Relaxed structures from a DFT study of S substituting for Cu at the Σ9 (221)[1-10] symmetric tilt grain boundary in fcc Cu; one S atom per 0.39 nm² of boundary, pulled along its normal at 0 K with the lateral lattice held, 80-site bicrystal 5.1 Å across at its narrowest with boundaries 12 Å apart

They can include metastable forms, forms that only their symmetry keeps from distorting, and reference structures, such as a clean host or a free molecule. Many lattices were held, and may come from another functional. Learned potentials proposed many of the starting structures, and made any amorphous part.

A periodic cell (78 Cu and 2 S atoms), relaxed in PBEsol with the lattice held, which leaves a tensile stress of 13.2 GPa along z:
80
Lattice="5.0476 0 0 2.5238 7.5715 0 0 0 26.4893" pbc="T T T"
Cu 2.506 0.648 0.484
S 5.027 0.705 0.719
Cu 1.245 2.734 1.302
Cu 3.781 2.731 1.289
Cu 2.514 4.857 1.733
Cu 5.04 4.931 1.699
Cu 3.775 7.033 2.466
Cu 6.304 7.031 2.458
Cu 2.516 1.546 3.218
Cu 5.039 1.574 3.304
Cu 1.256 3.732 3.72
Cu 3.774 3.731 3.715
Cu 2.516 5.848 4.335
Cu 5.039 5.858 4.301
Cu 1.256 0.339 5.118
Cu 3.777 0.335 5.121
Cu 2.516 2.504 5.652
Cu 5.039 2.51 5.662
Cu 3.781 4.651 6.222
Cu 6.3 4.655 6.217
Cu 2.519 6.696 7.01
Cu 5.038 6.7 7.003
Cu 1.255 1.267 7.569
Cu 3.778 1.275 7.578
Cu 2.518 3.443 8.106
Cu 5.039 3.44 8.109
Cu 3.779 5.493 8.924
Cu 6.302 5.503 8.89
Cu 2.52 0.047 9.512
Cu 5.038 0.045 9.51
Cu 1.254 2.205 9.925
Cu 3.778 2.233 10.009
Cu 2.514 4.322 10.766
Cu 5.04 4.318 10.761
Cu 3.778 6.422 11.529
Cu 6.304 6.496 11.499
Cu 2.51 1.049 11.94
Cu 5.045 1.048 11.929
S 1.264 3.075 12.495
Cu 3.782 3.134 12.753
Cu 2.525 6.884 13.813
Cu 5.05 6.88 13.817
Cu 6.313 4.734 14.496
Cu 3.788 4.81 14.604
Cu 2.55 2.626 15.134
Cu 5.026 2.627 15.135
Cu 3.787 0.506 15.733
Cu 1.263 0.508 15.757
Cu 2.51 5.99 16.402
Cu 5.062 5.994 16.398
Cu 6.31 3.845 17.009
Cu 3.785 3.857 17.034
Cu 2.521 1.72 17.638
Cu 5.047 1.72 17.631
Cu 3.784 7.182 18.308
Cu 6.307 7.194 18.312
Cu 2.519 5.067 18.914
Cu 5.047 5.068 18.905
Cu 1.255 2.942 19.53
Cu 3.784 2.942 19.527
Cu 2.516 0.839 20.197
Cu 5.045 0.839 20.194
Cu 3.777 6.287 20.825
Cu 6.305 6.288 20.816
Cu 2.516 4.158 21.413
Cu 5.04 4.171 21.417
Cu 1.253 2.06 22.093
Cu 3.779 2.061 22.088
Cu 2.514 7.51 22.721
Cu 5.039 7.498 22.697
Cu 3.763 5.359 23.326
Cu 6.314 5.363 23.323
Cu 2.514 3.274 23.988
Cu 5.038 3.272 23.965
Cu 1.274 1.155 24.597
Cu 3.751 1.156 24.601
Cu 5.037 6.539 25.125
Cu 2.512 6.616 25.227
Cu 3.774 4.469 25.903
Cu 6.3 4.464 25.906

A periodic cell (78 Cu and 2 S atoms), relaxed in PBEsol with the lattice held, which leaves a tensile stress of 11.8 GPa along z:
80
Lattice="5.0476 0 0 2.5238 7.5715 0 0 0 27.2183" pbc="T T T"
Cu 2.579 0.396 0.386
S 4.974 0.71 1.001
Cu 1.246 2.627 1.498
Cu 3.752 2.652 1.507
Cu 2.508 4.774 2.013
Cu 5.038 4.859 1.987
Cu 3.778 7.012 2.584
Cu 6.288 6.998 2.61
Cu 2.508 1.502 3.452
Cu 5.033 1.52 3.49
Cu 1.252 3.686 3.942
Cu 3.771 3.685 3.947
Cu 2.513 5.837 4.501
Cu 5.035 5.848 4.46
Cu 1.253 0.313 5.32
Cu 3.774 0.31 5.322
Cu 5.04 2.493 5.843
Cu 2.517 2.492 5.851
Cu 3.784 4.658 6.393
Cu 6.3 4.661 6.389
Cu 2.524 6.692 7.205
Cu 5.04 6.695 7.2
Cu 1.261 1.289 7.749
Cu 3.784 1.29 7.741
Cu 2.526 3.472 8.271
Cu 5.048 3.468 8.273
Cu 3.79 5.505 9.134
Cu 6.312 5.516 9.093
Cu 2.529 0.098 9.645
Cu 5.049 0.097 9.65
Cu 1.267 2.262 10.103
Cu 3.793 2.28 10.142
Cu 5.047 4.341 11.007
Cu 2.535 4.354 10.986
Cu 3.787 6.494 11.605
Cu 6.316 6.579 11.579
Cu 2.548 1.13 12.085
Cu 5.054 1.154 12.093
S 1.323 3.072 12.594
Cu 3.73 3.374 13.201
Cu 2.515 6.872 13.823
Cu 5.032 6.861 13.823
Cu 3.771 5.168 15.221
Cu 6.295 5.224 15.292
Cu 2.522 2.897 15.481
Cu 5.016 2.898 15.47
Cu 1.249 0.533 15.709
Cu 3.775 0.538 15.676
Cu 2.51 6.384 17.184
Cu 5.031 6.392 17.176
Cu 3.775 4.002 17.455
Cu 6.3 3.979 17.458
Cu 2.517 1.613 17.675
Cu 5.043 1.619 17.671
Cu 3.775 7.484 19.176
Cu 6.299 7.491 19.168
Cu 2.518 5.12 19.416
Cu 5.043 5.124 19.403
Cu 1.261 2.739 19.664
Cu 3.785 2.74 19.656
Cu 5.041 1.043 21.143
Cu 2.517 1.042 21.152
Cu 3.783 6.228 21.404
Cu 6.307 6.232 21.391
Cu 2.527 3.861 21.64
Cu 5.051 3.868 21.631
Cu 1.259 2.162 23.137
Cu 3.785 2.169 23.132
Cu 2.526 7.374 23.349
Cu 5.05 7.35 23.352
Cu 3.795 4.96 23.632
Cu 6.316 4.968 23.623
Cu 2.527 3.244 25.132
Cu 5.053 3.249 25.1
Cu 1.287 0.882 25.338
Cu 3.78 0.884 25.325
Cu 2.531 6.129 25.515
Cu 5.055 6.183 25.586
Cu 3.794 4.493 26.987
Cu 6.311 4.481 26.987

A periodic cell (78 Cu and 2 S atoms), relaxed in PBEsol with the lattice held, which leaves a tensile stress of 11.0 GPa along z:
80
Lattice="5.0476 0 0 2.5238 7.5715 0 0 0 27.9474" pbc="T T T"
Cu 6.544 6.692 0.256
S 4.931 0.865 1.376
Cu 3.739 2.826 1.723
Cu 1.222 2.792 1.753
Cu 5.035 5.016 2.033
Cu 2.488 4.931 2.074
Cu 3.742 7.085 2.899
Cu 6.265 7.069 2.895
Cu 2.494 1.62 3.68
Cu 5.012 1.618 3.694
Cu 3.755 3.798 4.093
Cu 6.289 3.786 4.107
Cu 5.023 5.889 4.689
Cu 2.498 5.873 4.76
Cu 1.247 0.365 5.495
Cu 3.762 0.358 5.497
Cu 2.514 2.528 6.043
Cu 5.033 2.527 6.022
Cu 3.787 4.653 6.598
Cu 6.297 4.656 6.6
Cu 2.53 6.694 7.353
Cu 5.04 6.697 7.355
Cu 3.789 1.249 7.91
Cu 1.27 1.251 7.931
Cu 2.542 3.42 8.456
Cu 5.057 3.413 8.458
Cu 6.329 5.476 9.193
Cu 3.804 5.46 9.264
Cu 2.538 7.563 9.846
Cu 5.072 7.551 9.86
Cu 1.292 2.16 10.259
Cu 3.81 2.158 10.274
Cu 2.562 4.28 11.058
Cu 5.086 4.265 11.055
Cu 3.792 6.333 11.919
Cu 6.339 6.417 11.88
Cu 2.567 0.952 12.231
Cu 5.084 0.985 12.201
S 1.374 2.912 12.577
Cu 2.287 4.657 13.697
Cu 5.033 6.877 14.18
Cu 2.505 7.017 14.214
Cu 3.712 5.372 15.782
Cu 6.249 5.38 15.843
Cu 2.474 3.076 16.033
Cu 5.001 2.983 16.12
Cu 1.239 0.564 16.177
Cu 3.755 0.569 16.174
Cu 2.481 6.483 17.787
Cu 5.001 6.477 17.756
Cu 3.755 4.091 17.998
Cu 6.278 4.072 18.018
Cu 5.036 1.61 18.189
Cu 2.509 1.659 18.154
Cu 6.277 7.552 19.749
Cu 3.764 7.544 19.753
Cu 2.509 5.134 19.97
Cu 5.033 5.147 19.963
Cu 1.262 2.72 20.172
Cu 3.785 2.723 20.157
Cu 2.511 1.053 21.743
Cu 5.034 1.055 21.728
Cu 3.788 6.2 21.936
Cu 6.311 6.212 21.93
Cu 5.057 3.803 22.147
Cu 2.543 3.795 22.151
Cu 3.787 2.117 23.746
Cu 1.26 2.165 23.711
Cu 2.543 7.275 23.881
Cu 5.066 7.256 23.902
Cu 3.82 4.87 24.143
Cu 6.34 4.864 24.113
Cu 2.541 3.207 25.726
Cu 5.058 3.212 25.723
Cu 1.296 0.793 25.78
Cu 3.823 0.699 25.866
Cu 2.573 5.967 26.056
Cu 5.11 5.976 26.119
Cu 6.313 4.331 27.686
Cu 3.786 4.472 27.72

A periodic cell (78 Cu and 2 S atoms), relaxed in PBEsol with the lattice held, which leaves a tensile stress of 12.1 GPa along z:
80
Lattice="5.0476 0 0 2.5238 7.5715 0 0 0 28.6765" pbc="T T T"
Cu 7.206 6.539 0.403
S 5.019 0.878 1.534
Cu 1.275 2.801 1.879
Cu 3.797 2.821 1.866
Cu 5.068 4.992 2.159
Cu 2.534 4.89 2.262
Cu 6.308 7.049 3.033
Cu 3.778 7.056 3.051
Cu 2.526 1.603 3.837
Cu 5.045 1.597 3.857
Cu 1.264 3.773 4.265
Cu 3.781 3.777 4.262
Cu 5.047 5.883 4.845
Cu 2.518 5.865 4.927
Cu 3.778 0.35 5.675
Cu 1.263 0.357 5.675
Cu 2.52 2.521 6.218
Cu 5.043 2.522 6.191
Cu 3.789 4.653 6.77
Cu 6.298 4.655 6.773
Cu 2.528 6.693 7.542
Cu 5.037 6.695 7.545
Cu 1.26 1.254 8.125
Cu 3.783 1.255 8.097
Cu 2.525 3.427 8.64
Cu 5.039 3.42 8.641
Cu 6.308 5.484 9.388
Cu 3.779 5.466 9.47
Cu 2.522 0 10.054
Cu 5.038 0.004 10.051
Cu 1.258 2.18 10.458
Cu 3.777 2.174 10.478
Cu 2.519 4.299 11.282
Cu 5.049 4.292 11.264
Cu 6.292 6.458 12.058
Cu 3.757 6.357 12.154
Cu 2.507 0.956 12.448
Cu 5.029 0.977 12.435
S 1.286 2.899 12.782
Cu 1.627 4.806 13.918
Cu 5.121 6.82 14.496
Cu 2.601 6.956 14.567
Cu 3.78 5.424 16.294
Cu 6.312 5.431 16.314
Cu 1.283 0.521 16.634
Cu 5.049 3.021 16.641
Cu 2.515 3.07 16.608
Cu 3.805 0.544 16.654
Cu 2.526 6.493 18.311
Cu 5.05 6.495 18.296
Cu 3.783 4.112 18.523
Cu 6.307 4.112 18.533
Cu 2.524 1.622 18.664
Cu 5.054 1.6 18.681
Cu 3.783 7.561 20.301
Cu 6.304 7.566 20.299
Cu 2.517 5.141 20.509
Cu 5.039 5.148 20.504
Cu 1.252 2.715 20.683
Cu 3.776 2.714 20.678
Cu 2.509 1.067 22.309
Cu 5.033 1.066 22.305
Cu 3.771 6.205 22.483
Cu 6.293 6.211 22.477
Cu 2.505 3.787 22.688
Cu 5.026 3.792 22.685
Cu 1.232 2.181 24.307
Cu 3.762 2.161 24.321
Cu 2.503 7.239 24.454
Cu 5.027 7.241 24.463
Cu 3.76 4.858 24.69
Cu 6.283 4.86 24.676
Cu 1.236 0.758 26.346
Cu 2.482 3.236 26.333
Cu 3.77 0.714 26.375
Cu 5.004 3.261 26.354
Cu 2.496 5.921 26.674
Cu 5.027 5.928 26.691
Cu 6.212 4.399 28.421
Cu 3.693 4.526 28.49

A periodic cell (78 Cu and 2 S atoms), relaxed in PBEsol with the lattice held, which leaves a tensile stress of 13.9 GPa along z:
80
Lattice="5.0476 0 0 2.5238 7.5715 0 0 0 26.8538" pbc="T T T"
Cu 2.509 0.628 0.434
S 5.016 0.73 0.875
Cu 1.244 2.719 1.365
Cu 3.767 2.722 1.361
Cu 5.034 4.919 1.744
Cu 2.505 4.84 1.785
Cu 3.775 7.027 2.518
Cu 6.291 7.024 2.515
Cu 2.508 1.538 3.315
Cu 5.032 1.559 3.382
Cu 1.25 3.731 3.789
Cu 3.767 3.73 3.788
Cu 2.508 5.851 4.404
Cu 5.032 5.86 4.362
Cu 1.249 0.329 5.22
Cu 3.768 0.326 5.222
Cu 2.51 2.503 5.737
Cu 5.033 2.507 5.738
Cu 3.775 4.656 6.294
Cu 6.292 4.66 6.292
Cu 2.513 6.688 7.119
Cu 5.03 6.691 7.116
Cu 1.249 1.27 7.673
Cu 3.772 1.273 7.673
Cu 5.033 3.447 8.191
Cu 2.513 3.45 8.189
Cu 3.773 5.487 9.049
Cu 6.297 5.497 9.007
Cu 2.515 0.046 9.623
Cu 5.032 0.044 9.622
Cu 1.249 2.218 10.03
Cu 3.774 2.238 10.094
Cu 2.514 4.324 10.896
Cu 5.03 4.321 10.894
Cu 6.3 6.508 11.626
Cu 3.772 6.428 11.67
Cu 2.514 1.054 12.05
Cu 5.036 1.058 12.046
S 1.264 3.045 12.528
Cu 3.771 3.15 12.985
Cu 2.514 6.91 13.986
Cu 5.038 6.905 13.988
Cu 6.302 4.802 14.8
Cu 3.777 4.85 14.847
Cu 2.539 2.673 15.386
Cu 5.016 2.672 15.385
Cu 3.776 0.525 15.94
Cu 1.252 0.531 15.968
Cu 2.506 6.029 16.672
Cu 5.047 6.032 16.667
Cu 3.775 3.882 17.294
Cu 6.3 3.867 17.273
Cu 2.513 1.726 17.878
Cu 5.037 1.726 17.869
Cu 3.775 7.202 18.585
Cu 6.298 7.213 18.587
Cu 2.51 5.075 19.182
Cu 5.039 5.076 19.173
Cu 1.247 2.938 19.786
Cu 3.776 2.938 19.784
Cu 2.508 0.845 20.486
Cu 5.037 0.845 20.485
Cu 3.769 6.279 21.099
Cu 6.298 6.281 21.09
Cu 2.509 4.143 21.684
Cu 5.032 4.153 21.686
Cu 1.247 2.057 22.4
Cu 3.771 2.057 22.392
Cu 2.507 7.488 23
Cu 5.032 7.473 22.978
Cu 3.761 5.323 23.605
Cu 6.302 5.326 23.599
Cu 2.507 3.258 24.328
Cu 5.031 3.252 24.302
Cu 1.267 1.111 24.887
Cu 3.744 1.111 24.886
Cu 5.03 6.504 25.423
Cu 2.505 6.554 25.475
Cu 3.769 4.448 26.28
Cu 6.293 4.443 26.282

A periodic cell (78 Cu and 2 S atoms), relaxed in PBEsol with the lattice held, which leaves a tensile stress of 14.1 GPa along z:
80
Lattice="5.0476 0 0 2.5238 7.5715 0 0 0 27.036" pbc="T T T"
Cu 2.52 0.616 0.403
S 5.01 0.748 0.961
Cu 1.247 2.715 1.399
Cu 3.761 2.723 1.399
Cu 2.503 4.835 1.82
Cu 5.033 4.917 1.773
Cu 3.777 7.024 2.552
Cu 6.287 7.021 2.553
Cu 2.505 1.539 3.366
Cu 5.03 1.555 3.42
Cu 1.248 3.732 3.829
Cu 3.764 3.73 3.83
Cu 2.506 5.851 4.447
Cu 5.029 5.862 4.401
Cu 1.246 0.328 5.267
Cu 3.766 0.325 5.269
Cu 2.507 2.502 5.783
Cu 5.031 2.505 5.778
Cu 3.773 4.656 6.338
Cu 6.289 4.66 6.336
Cu 2.513 6.687 7.167
Cu 5.028 6.689 7.165
Cu 1.246 1.27 7.726
Cu 3.77 1.271 7.719
Cu 2.512 3.449 8.233
Cu 5.031 3.447 8.235
Cu 3.771 5.484 9.1
Cu 6.297 5.496 9.055
Cu 2.513 0.044 9.673
Cu 5.03 0.043 9.674
Cu 1.248 2.221 10.083
Cu 3.772 2.237 10.137
Cu 2.515 4.326 10.948
Cu 5.025 4.322 10.949
Cu 3.77 6.43 11.73
Cu 6.299 6.511 11.683
Cu 2.516 1.052 12.104
Cu 5.032 1.06 12.105
S 1.268 3.028 12.541
Cu 3.76 3.161 13.096
Cu 2.512 6.915 14.058
Cu 5.035 6.91 14.06
Cu 6.299 4.843 14.957
Cu 3.774 4.872 14.973
Cu 2.535 2.694 15.505
Cu 5.015 2.694 15.501
Cu 3.774 0.528 16.026
Cu 1.25 0.536 16.056
Cu 2.508 6.052 16.817
Cu 5.043 6.054 16.811
Cu 3.774 3.891 17.418
Cu 6.299 3.875 17.399
Cu 2.512 1.721 17.98
Cu 5.036 1.721 17.972
Cu 3.775 7.215 18.734
Cu 6.299 7.223 18.734
Cu 2.511 5.075 19.311
Cu 5.039 5.078 19.303
Cu 1.248 2.928 19.898
Cu 3.776 2.927 19.896
Cu 2.509 0.851 20.639
Cu 5.038 0.851 20.638
Cu 3.77 6.272 21.231
Cu 6.298 6.273 21.224
Cu 2.511 4.125 21.801
Cu 5.034 4.134 21.802
Cu 1.248 2.056 22.563
Cu 3.771 2.057 22.556
Cu 2.509 7.472 23.135
Cu 5.033 7.458 23.116
Cu 3.766 5.293 23.723
Cu 6.3 5.297 23.717
Cu 2.509 3.249 24.512
Cu 5.033 3.24 24.48
Cu 1.269 1.083 25.033
Cu 3.748 1.081 25.03
Cu 2.507 6.504 25.577
Cu 5.031 6.474 25.562
Cu 3.77 4.438 26.479
Cu 6.293 4.433 26.479

A periodic cell (78 Cu and 2 S atoms), relaxed in RPBE with the lattice held, which leaves a tensile stress of 0.2 GPa along z:
80
Lattice="5.2044 0 0 2.6022 7.8066 0 0 0 25.0568" pbc="T T T"
Cu 2.607 0.867 0.547
S 5.221 1.002 0.509
Cu 1.308 2.982 1.088
Cu 3.9 2.98 1.082
Cu 2.605 5.153 1.621
Cu 5.207 5.21 1.598
Cu 3.9 7.317 2.256
Cu 6.511 7.314 2.255
Cu 2.602 1.693 2.965
Cu 5.203 1.698 2.979
Cu 3.905 3.896 3.494
Cu 6.502 3.894 3.495
Cu 2.603 6.061 4.095
Cu 5.199 6.07 4.082
Cu 1.294 0.405 4.762
Cu 3.902 0.398 4.759
Cu 5.199 2.6 5.343
Cu 2.598 2.604 5.35
Cu 3.9 4.781 5.941
Cu 6.499 4.787 5.931
Cu 2.597 6.918 6.598
Cu 5.196 6.924 6.587
Cu 1.294 1.299 7.186
Cu 3.896 1.294 7.179
Cu 2.591 3.501 7.77
Cu 5.199 3.493 7.766
Cu 3.898 5.635 8.446
Cu 6.492 5.644 8.433
Cu 2.59 0.003 9.034
Cu 5.197 0.004 9.036
Cu 1.289 2.201 9.55
Cu 3.89 2.205 9.565
Cu 2.586 4.393 10.269
Cu 5.198 4.385 10.275
Cu 3.892 6.494 10.932
Cu 6.494 6.552 10.908
Cu 2.587 0.915 11.445
Cu 5.179 0.918 11.444
S 1.27 2.895 12.021
Cu 3.874 3.032 11.98
Cu 2.593 6.908 13.088
Cu 5.202 6.906 13.088
Cu 6.502 4.772 13.536
Cu 3.899 4.826 13.647
Cu 2.61 2.567 14.171
Cu 5.18 2.565 14.164
Cu 1.297 0.429 14.835
Cu 3.896 0.447 14.815
Cu 2.58 6.064 15.46
Cu 5.216 6.067 15.461
Cu 1.295 3.881 16.012
Cu 3.899 3.881 16.024
Cu 2.593 1.729 16.64
Cu 5.205 1.727 16.634
Cu 3.902 7.365 17.281
Cu 6.502 7.381 17.283
Cu 2.6 5.19 17.873
Cu 5.204 5.191 17.868
Cu 1.297 3.027 18.48
Cu 3.906 3.022 18.479
Cu 2.599 0.874 19.107
Cu 5.207 0.869 19.105
Cu 3.903 6.512 19.718
Cu 6.507 6.513 19.713
Cu 2.606 4.322 20.302
Cu 5.205 4.338 20.304
Cu 1.299 2.17 20.95
Cu 3.912 2.166 20.947
Cu 2.605 0.015 21.562
Cu 5.208 0.016 21.573
Cu 3.891 5.636 22.125
Cu 6.526 5.639 22.125
Cu 2.609 3.45 22.772
Cu 5.208 3.468 22.751
Cu 1.322 1.331 23.415
Cu 3.892 1.329 23.419
Cu 5.211 6.877 23.94
Cu 2.61 6.931 24.05
Cu 3.907 4.798 24.497
Cu 6.517 4.796 24.497

A periodic cell (78 Cu and 2 S atoms), relaxed in RPBE with the lattice held, which leaves a tensile stress of 4.2 GPa along z:
80
Lattice="5.2044 0 0 2.6022 7.8066 0 0 0 25.8085" pbc="T T T"
S 5.234 0.945 0.515
Cu 2.615 0.806 0.555
Cu 1.311 2.946 1.178
Cu 3.914 2.942 1.171
Cu 5.206 5.184 1.645
Cu 2.603 5.119 1.675
Cu 3.9 7.306 2.37
Cu 6.51 7.3 2.375
Cu 2.606 1.665 3.067
Cu 5.206 1.683 3.119
Cu 1.299 3.884 3.612
Cu 3.904 3.884 3.612
Cu 2.603 6.05 4.228
Cu 5.199 6.057 4.214
Cu 1.297 0.395 4.929
Cu 3.902 0.389 4.928
Cu 2.599 2.597 5.509
Cu 5.2 2.599 5.514
Cu 3.899 4.782 6.113
Cu 6.499 4.788 6.102
Cu 2.597 6.916 6.802
Cu 5.197 6.922 6.791
Cu 1.294 1.298 7.391
Cu 3.895 1.3 7.395
Cu 2.591 3.508 7.976
Cu 5.197 3.502 7.975
Cu 3.898 5.647 8.689
Cu 6.493 5.653 8.676
Cu 2.591 0.013 9.293
Cu 5.195 0.013 9.292
Cu 1.288 2.214 9.785
Cu 3.887 2.232 9.837
Cu 2.587 4.404 10.526
Cu 5.197 4.398 10.533
Cu 6.493 6.585 11.229
Cu 3.89 6.519 11.259
Cu 2.578 0.954 11.734
Cu 5.179 0.951 11.727
Cu 3.875 3.091 12.347
S 1.257 2.95 12.392
Cu 2.597 6.965 13.481
Cu 5.206 6.963 13.483
Cu 6.507 4.806 14.024
Cu 3.902 4.86 14.115
Cu 2.618 2.6 14.626
Cu 5.181 2.6 14.619
Cu 1.299 0.452 15.32
Cu 3.899 0.464 15.299
Cu 2.585 6.097 15.939
Cu 5.216 6.101 15.94
Cu 3.9 3.902 16.526
Cu 6.501 3.899 16.518
Cu 5.204 1.74 17.148
Cu 2.595 1.741 17.155
Cu 3.901 7.374 17.818
Cu 6.502 7.388 17.822
Cu 2.598 5.198 18.41
Cu 5.202 5.198 18.405
Cu 1.294 3.027 19.035
Cu 3.904 3.024 19.031
Cu 2.595 0.87 19.682
Cu 5.204 0.867 19.678
Cu 3.899 6.502 20.308
Cu 6.503 6.502 20.302
Cu 2.599 4.313 20.891
Cu 5.2 4.327 20.895
Cu 1.294 2.155 21.565
Cu 3.904 2.154 21.559
Cu 5.201 7.798 22.186
Cu 7.803 7.801 22.194
Cu 3.885 5.6 22.773
Cu 6.516 5.604 22.774
Cu 2.599 3.431 23.415
Cu 5.199 3.443 23.394
Cu 1.317 1.295 24.091
Cu 3.88 1.294 24.087
Cu 5.199 6.843 24.598
Cu 2.595 6.897 24.688
Cu 3.895 4.739 25.229
Cu 6.504 4.738 25.232

A periodic cell (78 Cu and 2 S atoms), relaxed in RPBE with the lattice held, which leaves a tensile stress of 7.1 GPa along z:
80
Lattice="5.2044 0 0 2.6022 7.8066 0 0 0 26.5602" pbc="T T T"
S 5.262 1.074 0.241
Cu 2.602 0.72 0.602
Cu 1.316 2.921 1.271
Cu 3.921 2.907 1.263
Cu 2.612 5.104 1.736
Cu 5.213 5.171 1.686
Cu 3.912 7.275 2.523
Cu 6.509 7.274 2.521
Cu 2.613 1.634 3.162
Cu 5.213 1.654 3.25
Cu 1.303 3.869 3.723
Cu 3.911 3.867 3.723
Cu 2.608 6.033 4.373
Cu 5.205 6.026 4.385
Cu 1.304 0.385 5.091
Cu 3.907 0.384 5.089
Cu 2.604 2.592 5.664
Cu 5.205 2.597 5.684
Cu 3.901 4.778 6.29
Cu 6.507 4.781 6.279
Cu 2.599 6.924 6.994
Cu 5.206 6.928 6.982
Cu 1.299 1.301 7.589
Cu 3.9 1.306 7.61
Cu 2.597 3.514 8.184
Cu 5.2 3.512 8.182
Cu 3.901 5.679 8.887
Cu 6.499 5.672 8.899
Cu 5.2 0.029 9.549
Cu 2.593 0.031 9.552
Cu 1.291 2.244 10.024
Cu 3.891 2.263 10.113
Cu 5.195 4.43 10.747
Cu 2.597 4.429 10.751
Cu 6.492 6.599 11.536
Cu 3.891 6.533 11.585
Cu 2.581 0.991 12.015
Cu 5.186 0.973 12.002
Cu 3.909 3.178 12.67
S 1.232 2.817 13.04
Cu 2.585 6.989 13.865
Cu 5.196 6.994 13.87
Cu 6.493 4.841 14.521
Cu 3.888 4.884 14.585
Cu 2.607 2.616 15.089
Cu 5.163 2.617 15.115
Cu 1.287 0.443 15.812
Cu 3.888 0.452 15.789
Cu 2.578 6.11 16.429
Cu 5.202 6.113 16.435
Cu 3.888 3.906 17.033
Cu 6.494 3.915 17.044
Cu 2.59 1.742 17.664
Cu 5.195 1.741 17.667
Cu 3.894 7.377 18.356
Cu 6.497 7.387 18.366
Cu 5.194 5.198 18.949
Cu 2.596 5.202 18.953
Cu 1.294 3.023 19.585
Cu 3.899 3.02 19.589
Cu 2.595 0.869 20.248
Cu 5.201 0.866 20.252
Cu 3.903 6.499 20.89
Cu 6.501 6.494 20.886
Cu 2.6 4.31 21.472
Cu 5.203 4.319 21.482
Cu 1.3 2.149 22.169
Cu 3.905 2.147 22.173
Cu 2.604 7.782 22.795
Cu 5.209 7.791 22.806
Cu 3.896 5.584 23.404
Cu 6.519 5.587 23.409
Cu 2.607 3.437 24.046
Cu 5.209 3.446 24.024
Cu 1.332 1.274 24.725
Cu 3.889 1.274 24.746
Cu 5.21 6.814 25.253
Cu 2.606 6.858 25.318
Cu 3.904 4.704 25.964
Cu 6.515 4.707 25.968

A periodic cell (78 Cu and 2 S atoms), relaxed in RPBE with the lattice held, which leaves a tensile stress of 8.8 GPa along z:
80
Lattice="5.2044 0 0 2.6022 7.8066 0 0 0 27.3119" pbc="T T T"
Cu 2.321 0.523 0.761
Cu 3.887 2.83 1.324
Cu 1.279 2.919 1.354
Cu 5.184 5.159 1.727
Cu 2.592 5.072 1.814
Cu 6.454 7.23 2.672
Cu 3.863 7.189 2.764
Cu 2.576 1.602 3.259
Cu 5.181 1.62 3.365
Cu 3.887 3.845 3.821
Cu 6.48 3.847 3.835
Cu 2.569 5.989 4.571
Cu 5.184 5.98 4.599
Cu 3.883 0.377 5.245
Cu 1.284 0.379 5.263
Cu 2.589 2.584 5.821
Cu 5.189 2.587 5.847
Cu 3.886 4.759 6.492
Cu 6.497 4.758 6.486
Cu 2.591 6.938 7.173
Cu 5.203 6.938 7.167
Cu 1.298 1.305 7.803
Cu 3.897 1.309 7.829
Cu 2.604 3.514 8.41
Cu 5.203 3.512 8.393
Cu 3.906 5.714 9.062
Cu 6.518 5.705 9.091
Cu 2.6 0.047 9.828
Cu 5.212 0.045 9.813
Cu 1.307 2.27 10.285
Cu 3.911 2.289 10.392
Cu 5.224 4.502 10.904
Cu 2.633 4.467 10.986
Cu 6.5 6.628 11.836
Cu 3.909 6.543 11.921
Cu 5.212 0.977 12.295
Cu 2.604 1.063 12.326
Cu 4.142 3.349 12.905
S 1.15 2.655 13.653
Cu 2.557 6.974 14.248
Cu 5.173 6.992 14.255
Cu 6.458 4.839 15.018
Cu 3.857 4.886 15.06
Cu 2.565 2.632 15.644
Cu 5.121 2.629 15.678
Cu 1.261 0.427 16.302
Cu 3.859 0.432 16.28
Cu 2.556 6.109 16.92
Cu 5.175 6.11 16.935
Cu 3.867 3.914 17.566
Cu 6.475 3.934 17.591
Cu 2.58 1.741 18.192
Cu 5.181 1.738 18.203
Cu 3.885 7.379 18.879
Cu 6.491 7.384 18.894
Cu 2.595 5.212 19.499
Cu 5.189 5.207 19.5
Cu 1.3 3.032 20.139
Cu 3.901 3.032 20.151
Cu 2.605 0.876 20.797
Cu 5.208 0.875 20.809
Cu 3.92 6.506 21.446
Cu 6.515 6.501 21.447
Cu 2.619 4.33 22.055
Cu 5.224 4.334 22.071
Cu 1.326 2.17 22.746
Cu 3.927 2.167 22.755
Cu 2.635 7.778 23.352
Cu 5.242 7.798 23.379
Cu 3.934 5.604 24.015
Cu 6.553 5.605 24.03
Cu 2.648 3.476 24.672
Cu 5.246 3.481 24.65
Cu 1.387 1.276 25.265
Cu 3.944 1.272 25.292
Cu 5.252 6.826 25.889
Cu 2.651 6.875 25.932
Cu 3.932 4.722 26.703
Cu 6.549 4.74 26.712
S 5.356 1.26 27.285
